Si: silicon with 3 B added and 2 Si removed, in charge state −1, structure 1fcb0b; PBEsol; energy from the start: -1.05 eV
HfO2: polar orthorhombic HfO2 with 1 Si, 1 Y and 1 H added, and 2 Hf removed, structure 419d3b; r2SCAN; energy from the start: 0.05 eV